DFT results

Compound, Symmetry, Case, Functional, Remark, Result
"Mo-doped In2O3 (Ia-3, 9.5×10²⁰ cm⁻³, 3.12% of In sites substituted)", -, "ordered neutral dopants, site CN = 6 (O neighbors), undoped-host lattice (r2SCAN), site sym. -3, w/o SOC", TASK on r2SCAN geometries, "not checked against measurements; another form is close in energy, and other methods may prefer it", "conduction electron group velocity as a fraction of the undoped band's at the filling level for one electron per dopant atom, corrected for folding by the dopant superlattice 0.98; retained spectral weight (unfolded conduction band, at the level for 1 electron/dopant) 97 %; Mo character of the CB (at E_F for 1 e⁻ per dopant) 1.1 %; host CB weight on the substitution site before doping (at E_F for one electron per dopant) 1.7 %"
amorphous InGaZnO_x (In/Ga/Zn molar ratio 1/1/4), -, "Zn atom (bonded to 5 O; to 4 O without the defect; 2.73 Å from the defect) at interstitial H (charge -1; as a hydroxyl; nearest metals Zn at 2.5 Å, Zn at 2.5 Å, In at 2.7 Å, Zn at 2.7 Å and Zn at 2.8 Å)", r2SCAN meta-GGA, "such values missed their lab check; a learned potential made the glass; metals trap two of the electrons, and in HSE06 such forms are almost never as stable as charge +1; includes a lasting rearrangement of the glass", ⁶⁷Zn quadrupolar coupling constant C_Q 17.8 MHz; quadrupolar asymmetry parameter η_Q 0.80
the gas-phase oxidative addition Ni(CO)3 + HF → NiHF(CO)3, -, -, transition-state theory with Eckart tunneling on PW6B95-D3(BJ)//ωB97X-D3(BJ), the same calculation in ωB97M-V missed its lab check on rates; may be far slower at low pressure, log10 of the bimolecular rate constant in cm³/(molecule·s) at 100 °C (high-pressure limit) -35.4; log10 of the bimolecular rate constant in cm³/(molecule·s) at 200 °C (high-pressure limit) -30.5; log10 of the bimolecular rate constant in cm³/(molecule·s) at 300 °C (high-pressure limit) -27.3; log10 of the bimolecular rate constant in cm³/(molecule·s) at 400 °C (high-pressure limit) -25.0
wurtzite aluminum nitride, "P63mc, #186", "Pt_Al, net spin moment: 1 μB for charge -2, 0 μB for charge -3", DD-r2SCAN, -, mass-weighted structural difference ΔQ = (Σ m_i ΔR_i²)^½ between charge states -2 and -3 5.73 amu^½ Å; largest single-atom relaxation between charge states -2 and -3 0.38 Å
amorphous In2O3 (a-In2O3), -, "O atom (bonded to 4 In; 3.07 Å from the defect) at interstitial H (charge -1; as a hydroxyl; nearest metals In at 2.5 Å, In at 2.7 Å, In at 2.8 Å, In at 2.9 Å and In at 2.9 Å)", r2SCAN meta-GGA, "not checked against measurements; a learned potential made the glass; it may ionize in a larger cell; metals trap two of the electrons, and in HSE06 such forms are almost never as stable as charge +1; includes a lasting rearrangement of the glass; without the cell's charged background, about 0.2 eV higher per unit of positive charge; with the core hole its sign may differ", "initial-state ΔBE(O 1s) vs. the O mean in the defect-free film 0.42 eV; initial-state contribution to the O 1s binding energy shift, referenced to the same atom with no defect present -0.04 eV"
third transition structure of acid hydrolysis by H3O⁺ of the Si-N bond of Si(OH)3-NHSiH3 (silicon nitride cluster model) in water, -, "4 further explicit waters, etchant at 1 mol/L, associative path; at this point: Si-N breaks", B3LYP-D4/C-PCM, -, silicon–nitrogen separation along the bond to the leaving group 2.377 Å; imaginary frequency (absolute value) 170 cm^-1
single Zn adatom at a close-packed step of Nb(110), -, -, r2SCAN+rVV10, this method missed its lab check on metal adatoms; the program warned about an electronic state; the slab's magnetism may be an artefact, "adatom adsorption energy at the lower step edge, referenced to the isolated atom (negative if bound) -2.355 eV"
"Ir(100) slab, initially bare, with I surface coverage of 0.9 atoms per square nanometre", -, "reaction HI(g) → I(surface) + 1/2 H2(g), 1.18 nm² slab cell", rev-vdW-DF2//r2SCAN+rVV10, r2SCAN+rVV10 missed its lab check, "cumulative average reaction energy up to this coverage, starting from zero -2.42 eV"
HCl-mediated Y–O bond scission in the Y2O3 model cluster Y(OH)F(H2O)-OY(OH)2(H2O) in water, -, "reactants plus 3 explicit H2O, preformed etchant complex conc. 1 M, incoming group attaches to the metal first", PBE0-D3(BJ)/SMD//B3LYP-D4, "this method missed its lab check; the metal has fewer neighbors than in many solids, so may react far more easily than its film; the metal may hold too few waters; ωB97M-V's barriers on metals are below measured ones; forms with a further bridge, which can be much lower, were left out", Gibbs free energy barrier at 25 °C (largest rise from the reactants or any preceding minimum) 46.4 kJ/mol; per-bond log10 TST rate (rate in s⁻¹) for 1 M preassociated etchant at T = 25 °C 4.7
Cl on O's site in amorphous In-Ga-Zn oxide (In:Ga:Zn = 1:4:1), -, "mean over sites, Fermi level at the conduction band minimum, against ½Cl2 and ½O2", HISS, a learned potential made the glass; not checked against measurements, "defect formation energy, q = +1 2.83 eV"
"Si0.5Ge0.5(100) with each dimer bearing OH at its Si end and H at its Ge end, on alternating sides from dimer to dimer along the row", -, "band of the Si-O stretch of O bonded to Mo and Si (mixed with the Mo-O stretch of O bonded to Mo and Si; bend of GeH bonded to three Si; one mode per cell) at the reacting site after the step O-H* + MoO2Cl2 → O-MoO2Cl* + HCl, 1.2 nm² per periodic cell", GGA-PBEsol, one random arrangement of the alloy; the product may have lower forms, vibrational frequency in the harmonic approximation 495 cm^-1
clean W(110), -, "surface W atom (bonded to 10 W, and to Al of the adsorbate; level with the adsorbate-free surface's top heavy atom; one of 4 alike) beside the adsorbed product of the step AlMe2* → AlMe* + Me* (earlier: AlMe3 monomer dissociates at its bond to Me), adsorbed at a surface density of 0.88 × 10¹⁴ per cm²", PBEsol ΔSCF on r2SCAN+rVV10 geometries, "its lab check passed, but had no case like this; the product may have lower forms", BE(W 4f7/2) relative to the Fermi edge with single-line experimental calibration 30.98 eV; W 4f7/2 binding energy shift relative to the substrate peak -0.41 eV
substoichiometric polar Pca2_1 ZrO2 with uncompensated oxygen vacancies occupying 1.56% of the O sublattice, -, "(111) film at -2% biaxial strain, Zr32O63 cell, lowest unconstrained path found for polarization reversal in 32 formula units", HSE06 on r2SCAN+rVV10 geometries, -, computed electronic band gap (at the transition state) 2.54 eV
atomic N on the Cu(100) surface, -, "the most weakly bound atom of an adsorbed layer of 10.2 N atoms/nm² (6 per cell), with the others left on the surface, most stable site", rev-vdW-DF2, "metastable, as a structure with two adatoms bonded lies lower", maximal host-lattice displacement u_max produced jointly by all N atoms in the cell 0.55 Å; elastic energy stored in the cell's host lattice by all its nitrogen atoms 2.82 eV
m-hafnia, -, "La_Hf–Zr_Hf, charge +1, spin 1, about C1 symmetry, nucleus: Zr with 7 O at 2.05 to 2.20 Å, part of the defect, 2.05 Å from the atom with the most spin", r2SCAN on HSE06 geometries, -, ⁹¹Zr quadrupole coupling constant C_Q 10.7 MHz; net spin within the atom's Voronoi cell -0.023 electrons
"a-Al2O3 surface, OH coverage 7.2 nm⁻²", -, "etch step *Al + *OH + HF(g) → *Al-F + H2O(g) (HF turning OH into H2O), 1.11 nm² slab cell", r2SCAN+rVV10, "one patch of a glass that a learned potential made; other bonds change too; the surface is metastable, as it has a lower form", bond length of the newly formed Al–F bond in the product state 1.71 Å
HfZrO4, Pc, "S on O's site, polar orthorhombic phase, Hf and Zr in alternate (001) planes, charge +1, spin 1/2, on the O site with 2 Hf and 1 Zr at a mean 2.11 Å, about C1 symmetry", r2SCAN on HSE06 geometries, this charge is never the stable one, integrated spin density summed over all Hf sites -0.01 electrons; integrated spin density summed over all O sites 0.40 electrons; integrated spin density summed over all S sites 0.61 electrons; integrated spin density summed over all Zr sites -0.01 electrons
clean GaAs(110), -, "reaction Ga(CH3)3(g) → Ga(CH3)2* + CH3* (dissociative adsorption; Ga(CH3)2 goes to the Bi atom and CH3 to the Ga atom) at two bonded surface atoms (bare Ga and bare Bi), 1.35 nm² cell", rev-vdW-DF2//r2SCAN+rVV10, not checked against measurements, ΔE_ads before reaction (negative if bound) -0.37 eV; energy change on going from the separated reactants to the product -0.88 eV
interstitial La in amorphous Ni50Zr50, -, "inserted into the largest voids, then relaxed, average over sites", RPBE on r2SCAN geometries, not checked against measurements; a learned potential made the glass; some hops end in hardly any well; other atoms move most in some hops, solution energy at the transition state of the lowest-barrier hop (bulk La reference) 2.45 eV
lead-doped InAs (F-43m) with a dopant concentration of 5.6×10²⁰ atoms/cm³ (3.12% of the indium replaced), -, "ordered neutral dopants, r2SCAN+rVV10 lattice parameters of the pristine host, spin-orbit coupling neglected", r2SCAN meta-GGA, not checked against measurements; the doped cell's gap is inverted; its carriers are neither clearly free nor bound, computed doping-induced change in the separation of the host-like conduction and valence band edges -0.132 eV
Cl transfer to the surface (NiCl2* → NiCl* + Cl*) on the Si-terminated NiSi2(111) slab with a preadsorbed Ni layer of 15.6 atoms nm⁻², -, slab cell with a surface area of 1.15 nm², RPBE//rev-vdW-DF2, the clean surface's value is doubtful, "ΔE_a,app (covered − clean), with gas-phase reference states 0.13 eV"
"a-SiOₓ (x = 1.5, Si44O66 model)", -, "reaction Si-O + H2 → Si-H + H-O of one molecule with one Si-O bond, for a single 1.66 Å bond selected for its low transition-state energy, attacked Si coordinated by 3 O and 1 Si, leaving O by 2 Si, Si–O–Si angle 121°", PBE0-D3(BJ) on r2SCAN+rVV10 geometries, "barely checked against measurements; the glass is a bond-switching model; probably about 0.2 eV too low, to judge by coupled cluster on molecules", TS energy (relative to the isolated molecule and bare glass) 1.91 eV; transition-state energy above the molecule's lowest state beside the bond 2.00 eV
OH-terminated α-cristobalite SiO2(101) with 4.9 single Si-OH groups per nm², -, "band of the Hf-N stretch of N bonded to two C and Hf (mixed with the skeletal bend at N bonded to two C and Hf; rock of CH3 bonded to N; 2 modes per cell) at the reacting site after the step Ge-O-H* + Hf(NMe2)4 → Ge-O-Hf(NMe2)3* + HNMe2 (earlier: GeCl4 binds at O-H and loses Cl as HCl, then H2O replaces the grafted group's Cl with OH, releasing HCl (three times)), 1.6 nm² per periodic cell", rev-vdW-DF2, not checked against measurements; the product may have lower forms, out-of-plane IR intensity per cell 7.8 km/mol
Si-terminated ZrSi2(021) surface with one Si atom at 5.6 Å depth replaced by Zn, -, axes c < a < b, RPBE on rescaled rev-vdW-DF2 geometries, the same calculation in rev-vdW-DF2 missed its lab check on pure metals, "substitution energy E_sub (Zn on the Si site, elemental solid reference states) 0.73 eV"